Computed values

Compound & Space group & System & Theory & Remark & Result \\
\hline
KBaSb & P4/nmm & - & WC & - & computed energy gap 0.72 eV \\
AgCuZn2 & Fm-3m, no. 225 & - & HISS & - & computed energy gap 0.00 eV \\
MoNb2CN2 & I4/mmm & - & PET-MAD-S 1.6 (machine-learned potential) & - & elastic stiffness c11 365.3 GPa; elastic stiffness c12 374.8 GPa; elastic stiffness c13 119.8 GPa; elastic stiffness c33 421.7 GPa; elastic stiffness c44 84.54 GPa \\
Al3Ga5O20Si4 & P1, no. 1 & - & r2SCAN meta-GGA & - & average ε∞ 2.892; static refractive index n(0) averaged over directions 1.701 \\
Br6CsI & R-3m, no. 166 & on the lattice of CsICl6 & EV93 & - & computed minimum direct band gap 1.265 eV \\
Cu6NSi2 & Fm-3m, no. 225 & - & DFT (PBEsol) & doubtful & average DOS within approximately ±0.2 eV of the Fermi level 0.402 states/eV per atom \\
Mo2P3 & P-6m2, no. 187 & +2.25% biaxial strain in the (0001) plane, other dimensions held & HSE06 hybrid DFT & - & average DOS within approximately ±0.2 eV of the Fermi level 0.150 states/eV per atom; E_strained − E_unstrained 17.80 meV atom⁻¹; mean in-plane stress σ∥ (positive = tensile) 7.916 GPa \\
Bi2GeO5 & Cmc21, no. 36 & +2% biaxial strain in the (001) plane & r2SCAN meta-GGA & - & maximum distance from O to its first-shell neighbors 2.838 Å; lattice strain perpendicular to the (001) planes -0.671 % \\
PSeSn & Immm, no. 71 & - & r2SCAN meta-GGA & - & volumetric mass density 4.426 g/cm3; mean NN distance 2.459 Å; lattice parameter along the a axis 4.129 Å; lattice parameter b 5.704 Å; unit cell dimension c 14.57 Å; ⟨d⟩ from the Sn site to its 8 NNs 3.248 Å \\
IrMgNiZr & F-43m, no. 216 & - & DFT-LDA & - & heat of formation -0.57 eV per atom \\
ordered GaAs0.5Sb0.5 & P-4m2, no. 115 & - & DFT (PBEsol) & without LO-TO splitting & maximum zone-center phonon frequency (no LO-TO splitting) 249 1/cm \\
AuPtRhY & Pmmm, no. 47 & - & r2SCAN meta-GGA & - & lowest optical phonon frequency at Γ (imaginary shown as negative) 94.10 1/cm \\
Sc3HfN4 & Cmmm & - & MS1 & - & average volume per atom 11.5 A^3/atom \\
Pb8S3Se4Te & R3m, no. 160 & - & DFT (PBEsol) & - & average volume per atom 27.9 A^3/atom \\
NaIn3As2Te2 & P-4m2 & - & DFT (PBEsol) & - & heat of formation -0.34 eV per atom \\
Ag5Ir & Cmmm, no. 65 & - & DFT-LDA & - & average DOS within approximately ±0.2 eV of the Fermi level 0.509 states/eV per atom \\